DFT results

HSE06 ΔSCF on r2SCAN+rVV10 geometries run on α-SiO2(0001) (quartz) with 9.7 geminal Si–OH groups per nm², Sn atom (in C8H26N4Sn; bonded to 4 N, and to O of the surface) of reacted Sn(NMe2)4 (turned into C8H26N4Sn (with H2 from the slab, on O)), coverage 0.70 per nm² (remark: its lab check passed, but had no case like this; its calibration, in a metal, may not carry over; other products may be lower) finished: Sn 3d5/2 XPS peak position on a binding-energy scale zeroed at the adsorbate-free surface's vacuum level and calibrated with one measured line = 493.16 eV
RPBE ΔSCF on r2SCAN+rVV10 geometries run on RuAl(110) (clean surface), Sn atom (in Cl2Sn; bonded to 2 Cl, and to Ru of the surface) of reacted SnCl4 (split into Cl2Sn (on Ru) and 2 × Cl (on Al and Ru)), coverage 1.00 per nm² (remark: its lab check passed, but had no case like this; its calibration, in a metal, may not carry over; other products may be lower) finished: Sn 3d5/2 BE (vs. E_F, one-point calibration to experiment) = 485.54 eV
r2SCAN ΔSCF on r2SCAN+rVV10 geometries run on adsorbate-free CoSi2(111) cut to expose an intact Si-Co-Si sandwich layer, Sn atom (in C6H18N3Sn; bonded to 3 N, and to Co and 2 Si of the surface) of reacted Sn(NMe2)4 (split into C6H18N3Sn (on Co and Si) and C2H6N (on Si)), coverage 0.91 per nm² (remark: its lab check passed, but had no case like this; its calibration, in a metal, may not carry over; other products may be lower) finished: Sn 3d5/2 BE (vs. E_F, one-point calibration to experiment) = 486.07 eV
PBEsol ΔSCF on r2SCAN+rVV10 geometries run on clean NiSi(010) surface (indexed in Pnma with b as the shortest axis), Sn atom (in Cl2Sn; bonded to 2 Cl, and to Si of the surface) of reacted SnCl4 (split into Cl2Sn (on Ni and Si) and 2 × Cl (on Si)), coverage 0.89 per nm² (remark: its lab check passed, but had no case like this; the thin slab distorts; the surface is metastable, as it has a lower form; its calibration, in a metal, may not carry over; other products may be lower) finished: Sn 3d5/2 BE (vs. E_F, one-point calibration to experiment) = 485.58 eV
RPBE ΔSCF on r2SCAN+rVV10 geometries run on Mo(110)-(2×1) with 0.5 ML of O in threefold hollow sites, Sn atom (bonded to 4 N, and to 2 O of the surface) of intact adsorbed Sn(NMe2)4, coverage 0.89 per nm² (remark: its lab check passed, but had no case like this; its calibration, in a metal, may not carry over) finished: Sn 3d5/2 BE (vs. E_F, one-point calibration to experiment) = 486.05 eV
HSE06 ΔSCF on r2SCAN+rVV10 geometries run on gaseous tetrakis(ethylmethylamido)tin (Sn(NEtMe)4), Sn atom (bonded to 4 N), isolated molecule (remark: its calibration, in a metal, may not carry over) finished: binding energy E_b of the tin 3d5/2 level with respect to the vacuum level on a scale anchored to one measured peak = 491.49 eV
r2SCAN ΔSCF on r2SCAN+rVV10 geometries run on bare rutile SnO2(110), surface Sn atom (bonded to 5 O, and to Cl of the adsorbate; 1.3 Å below the adsorbate-free surface's top heavy atom) beside the adsorbed product of the step HfCl4 → HfCl3* + Cl*, coverage 0.78 per nm² (remark: its lab check passed, but had no case like this; its calibration, in a metal, may not carry over; the product may have lower forms) finished: Sn 3d5/2 XPS peak position on a binding-energy scale zeroed at the adsorbate-free surface's vacuum level and calibrated with one measured line = 493.21 eV
r2SCAN ΔSCF on HSE06 geometries run on amorphous InGaZn4O7 with an amorphous Al2O3 overlayer, added Sn atom (bonded to 5 O at 1.97 to 2.12 Å; 2.3 Å into the amorphous InGaZn4O7 from the interface) at Sn on Zn's site with added H (charge +3; 3.3 Å into the amorphous InGaZn4O7 from the interface) in a stack (remark: atoms' shifts narrowly missed their lab check; one small model of the interface) finished: Sn 3d5/2 core-electron binding energy (CEBE) relative to E_v of amorphous InGaZn4O7, after one-point calibration to experiment = 486.17 eV
r2SCAN ΔSCF on r2SCAN+rVV10 geometries run on Ru(0001)-p(2×2)-O (θ = 1/4, hcp sites), Sn atom (bonded to 4 N, and to 2 Ru of the surface) of intact adsorbed Sn(NMe2)4, coverage 0.99 per nm² (remark: its lab check passed, but had no case like this; its calibration, in a metal, may not carry over; at best metastable, as a reacted form is lower; a bond of the surface opens) finished: Sn 3d5/2 BE (vs. E_F, one-point calibration to experiment) = 485.06 eV
PBEsol ΔSCF on r2SCAN+rVV10 geometries run on hydroxylated α-Al2O3(0001) slab carrying 15.3 bridging OH groups per square nanometer of surface, Sn atom (bonded to 4 O, and to O of the surface) of intact adsorbed Sn(OMe)4, coverage 0.73 per nm² (remark: its lab check passed, but had no case like this; its calibration, in a metal, may not carry over) finished: Sn 3d5/2 XPS peak position on a binding-energy scale zeroed at the adsorbate-free surface's vacuum level and calibrated with one measured line = 491.19 eV